DFT results

* Ca4HgSn2 (space group R-3m): r2SCAN V$_{zz}$ at the Hg nucleus 2.47 ×10²¹ V/m², electric field gradient asymmetry η at the mercury nucleus 0.00, Hg quadrupolar coupling constant C$_Q$ (absolute value) 23.1 MHz, frequency of the uppermost Hg NQR line 11.6 MHz
* Ag$_2$Mg$_3$Ba$_4$ (space group C2/m): r2SCAN V$_{zz}$ at the Ag nucleus 7.95 ×10²¹ V/m², electric field gradient asymmetry η at the silver nucleus 0.38
* V2Rh5Pt (space group Amm2): r2SCAN V$_{zz}$ at the Pt nucleus 5.26 ×10²¹ V/m², electric field gradient asymmetry η at the platinum nucleus 0.73
* PtIn4 (space group I4/mmm): r2SCAN V$_{zz}$ at the Pt nucleus -1.21 ×10²¹ V/m², electric field gradient asymmetry η at the platinum nucleus 0.00
* PtNi$_3$ (space group Pmm2): r2SCAN V$_{zz}$ at the Pt nucleus -8.88 ×10²¹ V/m², electric field gradient asymmetry η at the platinum nucleus 0.16
* Ir$_2$Mg$_2$Si (space group Immm): r2SCAN V$_{zz}$ at the Ir nucleus -40.5 ×10²¹ V/m², electric field gradient asymmetry η at the iridium nucleus 0.09
* Ba2AuGe3 (space group Fmmm): r2SCAN V$_{zz}$ at the Au nucleus 34.3 ×10²¹ V/m², electric field gradient asymmetry η at the gold nucleus 0.04, Au quadrupolar coupling constant C$_Q$ (absolute value) 454 MHz, frequency of the uppermost Au NQR line 227 MHz
* Ga$_2$IrRhCa (space group I-4m2): r2SCAN V$_{zz}$ at the Ir nucleus 23.0 ×10²¹ V/m², electric field gradient asymmetry η at the iridium nucleus 0.00, Ir quadrupolar coupling constant C$_Q$ (absolute value) 454 MHz, frequency of the uppermost Ir NQR line 227 MHz
* Sn$_3$AuSr (space group Cmmm): r2SCAN V$_{zz}$ at the Au nucleus -8.07 ×10²¹ V/m², electric field gradient asymmetry η at the gold nucleus 0.22
* Pt$_2$MoV (space group P4/mmm): r2SCAN V$_{zz}$ at the V nucleus 0.16 ×10²¹ V/m², V quadrupolar coupling constant C$_Q$ (absolute value) 0.197 MHz, frequency of the uppermost V NQR line 0.042 MHz, V$_{zz}$ at the Mo nucleus -0.80 ×10²¹ V/m²
* L12 GaPt$_3$: r2SCAN V$_{zz}$ at the Pt nucleus -13.6 ×10²¹ V/m², electric field gradient asymmetry η at the platinum nucleus 0.00
* Ag$_5$PtPd$_2$ (space group Pbam): r2SCAN V$_{zz}$ at the Pt nucleus 4.76 ×10²¹ V/m², electric field gradient asymmetry η at the platinum nucleus 0.41
* AuPt$_3$Y$_2$Si$_4$ (space group P-4m2): r2SCAN V$_{zz}$ at the Au nucleus -8.71 ×10²¹ V/m², electric field gradient asymmetry η at the gold nucleus 0.00, Au quadrupolar coupling constant C$_Q$ (absolute value) 115 MHz, frequency of the uppermost Au NQR line 57.6 MHz
* AlAuNbTi (space group Pmmm): r2SCAN V$_{zz}$ at the Au nucleus -22.0 ×10²¹ V/m², electric field gradient asymmetry η at the gold nucleus 0.86, Au quadrupolar coupling constant C$_Q$ (absolute value) 291 MHz, frequency of the uppermost Au NQR line 163 MHz
* AuIrY$_2$C (space group P4/mmm): r2SCAN V$_{zz}$ at the Au nucleus -9.34 ×10²¹ V/m², electric field gradient asymmetry η at the gold nucleus 0.00, Au quadrupolar coupling constant C$_Q$ (absolute value) 123 MHz, frequency of the uppermost Au NQR line 61.7 MHz
* CuPd$_6$Ni$_2$ (space group Fmmm): r2SCAN V$_{zz}$ at the Ni nucleus 3.16 ×10²¹ V/m², electric field gradient asymmetry η at the nickel nucleus 0.24, Ni quadrupolar coupling constant C$_Q$ (absolute value) 12.4 MHz, frequency of the uppermost Ni NQR line 6.24 MHz, V$_{zz}$ at the Cu nucleus 0.73 ×10²¹ V/m², electric field gradient asymmetry η at the copper nucleus 0.65
* AuRb$_3$Se$_2$ (space group R-3c): r2SCAN+rVV10 V$_{zz}$ at the Au nucleus -53.9 ×10²¹ V/m², electric field gradient asymmetry η at the gold nucleus 0.00
* Y2Rh3Ir2B4 (space group Fmmm): r2SCAN V$_{zz}$ at the Ir nucleus -12.7 ×10²¹ V/m², electric field gradient asymmetry η at the iridium nucleus 0.95, Ir quadrupolar coupling constant C$_Q$ (absolute value) 250 MHz, frequency of the uppermost Ir NQR line 143 MHz
* AuNi$_2$Sc$_8$ (space group C2/m): r2SCAN V$_{zz}$ at the Au nucleus -22.6 ×10²¹ V/m², electric field gradient asymmetry η at the gold nucleus 0.59
* Ga$_3$IrCa$_3$ (space group C2/m): r2SCAN V$_{zz}$ at the Ir nucleus 8.27 ×10²¹ V/m², electric field gradient asymmetry η at the iridium nucleus 0.75, Ir quadrupolar coupling constant C$_Q$ (absolute value) 163 MHz, frequency of the uppermost Ir NQR line 89.0 MHz
* Al$_4$AuScGe$_2$ (space group R-3m): r2SCAN V$_{zz}$ at the Au nucleus 8.73 ×10²¹ V/m², electric field gradient asymmetry η at the gold nucleus 0.00
* Au$_2$EuSi$_2$ (space group I4/mmm): r2SCAN V$_{zz}$ at the Eu nucleus 0.44 ×10²¹ V/m², Eu quadrupolar coupling constant C$_Q$ (absolute value) 9.58 MHz, frequency of the uppermost Eu NQR line 2.84 MHz, V$_{zz}$ at the Au nucleus -8.68 ×10²¹ V/m², electric field gradient asymmetry η at the gold nucleus 0.01
* GaAuSr$_4$ (space group P4/mmm): r2SCAN+rVV10 V$_{zz}$ at the Au nucleus -1.44 ×10²¹ V/m², electric field gradient asymmetry η at the gold nucleus 0.00, Au quadrupolar coupling constant C$_Q$ (absolute value) 19.0 MHz, frequency of the uppermost Au NQR line 9.52 MHz, V$_{zz}$ at the Ga nucleus -4.05 ×10²¹ V/m²
* Au$_2$Tb$_5$Sb (space group I4/mcm): r2SCAN V$_{zz}$ at the Au nucleus -15.0 ×10²¹ V/m², electric field gradient asymmetry η at the gold nucleus 0.81, Au quadrupolar coupling constant C$_Q$ (absolute value) 198 MHz, frequency of the uppermost Au NQR line 110 MHz
* Ir$_2$Mg$_2$Ge (space group P4/mbm): r2SCAN V$_{zz}$ at the Ir nucleus -13.5 ×10²¹ V/m², electric field gradient asymmetry η at the iridium nucleus 0.04
* Pt$_4$NiCo$_3$ (space group I4/mmm): r2SCAN V$_{zz}$ at the Pt nucleus 8.55 ×10²¹ V/m², electric field gradient asymmetry η at the platinum nucleus 0.17
* ScPd14Au (space group P4/mmm): r2SCAN V$_{zz}$ at the Au nucleus 2.43 ×10²¹ V/m², electric field gradient asymmetry η at the gold nucleus 0.00
* Hg$_2$Er (space group P6/mmm): r2SCAN V$_{zz}$ at the Hg nucleus 32.4 ×10²¹ V/m², electric field gradient asymmetry η at the mercury nucleus 0.00, Hg quadrupolar coupling constant C$_Q$ (absolute value) 304 MHz, frequency of the uppermost Hg NQR line 152 MHz
* InPtRhLa (space group P-3m1): r2SCAN V$_{zz}$ at the Pt nucleus 3.75 ×10²¹ V/m², electric field gradient asymmetry η at the platinum nucleus 0.00
* PtIrRhZr (space group Pmmm): r2SCAN V$_{zz}$ at the Ir nucleus -7.52 ×10²¹ V/m², electric field gradient asymmetry η at the iridium nucleus 0.03, Ir quadrupolar coupling constant C$_Q$ (absolute value) 148 MHz, frequency of the uppermost Ir NQR line 74.2 MHz, V$_{zz}$ at the Pt nucleus -5.55 ×10²¹ V/m², electric field gradient asymmetry η at the platinum nucleus 0.99
* AuTl$_3$O$_6$ (space group P-1): r2SCAN V$_{zz}$ at the Au nucleus 9.97 ×10²¹ V/m², electric field gradient asymmetry η at the gold nucleus 0.53, Au quadrupolar coupling constant C$_Q$ (absolute value) 132 MHz, frequency of the uppermost Au NQR line 69.0 MHz
* BiAu$_2$Na$_4$As (space group Amm2): r2SCAN V$_{zz}$ at the Au nucleus -39.5 ×10²¹ V/m², electric field gradient asymmetry η at the gold nucleus 0.59, Au quadrupolar coupling constant C$_Q$ (absolute value) 522 MHz, frequency of the uppermost Au NQR line 276 MHz